DFT results

The F_i-F_O associate in monoclinic zirconium dioxide in P21/c (charge -1, spin 1/2, on the O site with 3 Zr at a mean 2.09 Å, about C1 symmetry, nucleus: Zr with 6 O at 2.13 to 2.30 Å and 2 F at 2.31 to 2.52 Å, with the most spin) was studied in PBEsol on HSE06 geometries (remark: not checked against measurements), where its quadrupole coupling eQVzz/h of ⁹¹Zr equals 40.7 MHz. Within DD-PBE0 on HSE06 geometries, the W_Hf-Al_Zr associate in ordered Hf0.5Zr0.5O2 in Pc (polar orthorhombic phase, Hf and Zr in alternate (001) planes, charge -1, spin 1, about C1 symmetry, nucleus: Zr with 7 O at 2.04 to 2.28 Å, 3.46 Å from the atom with the most spin) (remark: not checked against measurements) is found to have a quadrupole coupling eQVzz/h of ⁹¹Zr of 21.8 MHz.